Calculated properties

SnV$_{4}$O$_{12}$ (C2), (11-1) face
functional: r2SCAN
remark: may be polar
surface energy: 0.6 J m⁻²

LiBa$_{15}$Zr$_{10}$O$_{35}$ (I-4), spin polarization neglected
functional: r2SCAN
density: 6.07 g cm⁻³
cohesive energy (E$_{coh}$): 6.47 eV per atom
density of states at the Fermi energy: 0.078 per eV per atom